Computed values

According to r2SCAN on r2SCAN+rVV10 geometries, the reaction Ti-O + CH3OH → Ti-OCH3 + H-O of one molecule with one Ti-O bond in a-TiO2 (mean over 3 typical bonds) (remark: the same calculation in r2SCAN+rVV10 missed its lab check on reaction energies; a learned potential made the glass; the search is unsure in glasses with a metal; at some sites the attacked bond doesn't fully break) has an E(product) − E(empty glass) − E(free molecule) of 3.11 eV.

At the G0W0@ωB97X-D3(BJ)//ωB97X-D3(BJ) level, gaseous SiEt(NMe2)3 (name: tris(dimethylamino)(ethyl)silane) shows a binding energy of occupied level 1, counted from the highest, with levels of like energy grouped of 7.9 eV, a binding energy of occupied level 2, counted from the highest, with levels of like energy grouped of 8.3 eV, a binding energy of occupied level 3, counted from the highest, with levels of like energy grouped of 9.0 eV, a binding energy of occupied level 4, counted from the highest, with levels of like energy grouped of 10.7 eV, a binding energy of occupied level 5, counted from the highest, with levels of like energy grouped of 12.0 eV and a binding energy of occupied level 6, counted from the highest, with levels of like energy grouped of 12.1 eV.

At the LAK on r2SCAN geometries level, a Ga atom (neighbours O at 1.81, 1.82 and 1.83 Å; H at 1.68 Å; nearest metal Ga at 2.96 Å; 1.68 Å from the defect) at an O vacancy holding one H (charge +1; as H on metal; the missing O was bonded to 3 Ga; nearest metals Ga at 1.9 Å, Ga at 1.9 Å, Ga at 2.2 Å, Ga at 3.2 Å and Ga at 3.4 Å) in amorphous Ga2O3 (remark: such values missed their lab check; a learned potential made the glass) shows a C_Q (e²qQ/h) of ⁷¹Ga of 19.7 MHz and an asymmetry parameter of the nuclear quadrupole interaction of 0.54.

According to ωB97M-V/C-PCM//B3LYP-D4, the Si-N cleavage reaction in silicon nitride wet etching by aqueous OH⁻ (model cluster SiF3-NHSiH3) (6 further explicit waters, etchant at 1 mol/L, associative path) (remark: this method missed its lab check) has a ΔG(separated reactants → reactant complex) at 25 °C of 16.0 kJ/mol, a ΔG_TS1 referenced to the separate reactants (Si–O bond making and H transfer, T = 25 °C) of 35.4 kJ/mol, a Gibbs free energy of the first intermediate (adduct) relative to the separated reactants at 25 °C of -75.2 kJ/mol, a Gibbs free energy change ΔG on going from the separated reactants to the second TS (Si–O bond formation) at 25 °C of -22.2 kJ/mol, a Gibbs free energy change from the separated reactants to the second intermediate, an adduct, at 25 °C of -28.2 kJ/mol and a ΔG‡ of TS3 (step with 2 H transfers) with respect to the separated reactants at 25 °C of -12.7 kJ/mol.

At the spin-polarized r2SCAN+rVV10 on geometries relaxed without spin level, a shorted capacitor of polar (Pca21) Hf0.5Zr0.5O2 (001) between RuAl(110) electrodes (8 cation planes thick, ordered alloy, CsCl-type RuAl strained to fit the film, abrupt single-domain model, polarization counted from cubic fluorite, with 1/2 O added and 1/2 H added for each outermost cation at its top interface, polarized toward the top interface) (remark: the same calculation in HSE06 missed its lab check) shows a Schottky barrier for electrons Φ_Bn (P away from the contact) of 1.62 eV, an electron SBH at the interface on the head side of the polarization vector of 1.84 eV, a Schottky barrier for holes Φ_Bp (P away from the contact) of 2.99 eV and a Φ_p (P pointing toward the interface) of 2.77 eV.

According to HSE06 hybrid DFT, a V_N–2H complex near the Al2O3/GaN(0001) interface (1.5 Å into the GaN from interface 1, the Ga face, (0001), of GaN against Al2O3) (remark: one site in one model; this method missed its lab check) has an A_iso(69Ga) of the atom with the highest spin population, q = -2 of 1216.3 MHz.

At the r2SCAN meta-GGA level, a Sc-on-Si substitution paired with the O interstitial in 4H-silicon carbide (4H polytype, charge -1, Cs symmetry, local vibrational mode: the 3rd highest of 3, in a phonon gap) (remark: its lab check passed, but had no case like this) shows a harmonic wavenumber shift Δν on substituting ¹⁸O for ¹⁶O at the defect's oxygen site of -4.8 cm-1 and a ¹²C→¹³C isotope shift of the harmonic frequency for one C atom 1.41 Å from the defect's O of -6.8 cm-1.

According to DFT (PBEsol), the band of the Si-O stretch of OH bonded to Si (mixed with the antisymmetric Si-O stretch of O bonded to two Si; the lower in wavenumber of 2 such; one mode per cell) at the reacting site after the step O-H* + O-Si(nPr)Cl2* → (O)2Si(nPr)Cl* + HCl (earlier: Si(nPr)Cl3 binds at O-H and loses Cl as HCl) on amorphous SiO2 with 4.1 OH/nm² (1.5 nm² cell) (remark: not checked against measurements; one small patch, and a learned potential made the glass; the product may have lower forms) has an infrared band strength per cell for out-of-plane polarisation of 67 km/mol.

At the PBEsol ΔSCF on r2SCAN+rVV10 geometries level, a Si atom (in C4H12NSi; bonded to 2 H and N, and to Ge of the surface) of the adsorbed product of the step Ge-H* + SiH2(NEt2)2 → Ge-SiH2(NEt2)* + HNEt2 on Ge(100)-(2×1), with one H on each dimer atom (coverage 0.78 per nm²) (remark: not checked against measurements; the product may have lower forms) shows a Si 2p3/2 core-level shift (CLS) vs. gas-phase BDEAS Si bonded to 2 H and 2 N of -1.15 eV.

According to RPBE//r2SCAN+rVV10, the reaction PH3(g) → PH2* + H* (dissociative adsorption; PH2 goes to the Ga atom and H to the As atom) at two top atoms that face each other across a trough (bare Ga and bare As) on clean GaAs(110) (1.35 nm² cell) (remark: r2SCAN+rVV10 missed its lab check on barriers) has an activation energy with respect to the adsorbed reactant of 0.66 eV, a relative energy of the transition state (zero = separated reactants) of 0.48 eV and a ΔE‡_rev of 0.17 eV.

According to HISS + one-dimensional multiphonon theory with HSE06 coupling, a Ba-on-Hf substitution paired with the H interstitial in m-hafnium oxide (net spin 1 μB at charge 0 and 0 μB at charge -1, in a metastable form at charge -1) (remark: one charge is never the lowest (negative U); the host also self-traps holes; from an extrapolated curve; near or past the s-wave limit, so it only shows fast capture; such values missed their lab check badly, and real capture can be far faster) has a direct multiphonon-emission cross section for valence-band hole capture at room temperature, q = -1 of 8.4e-15 cm².

According to r2SCAN on HSE06 geometries, a Hf-on-Zr substitution paired with a N-on-O substitution in monoclinic zirconia in P21/c (charge +2, spin 1/2, on the O site with 3 Zr at a mean 2.09 Å, about C1 symmetry, nucleus: O with 3 Zr at 2.07 to 2.17 Å, 2.63 Å from the atom with the most spin) has a ¹⁷O quadrupolar coupling constant C_Q of 0.47 MHz and a net unpaired spin inside the atomic Voronoi polyhedron of 0.032 electrons.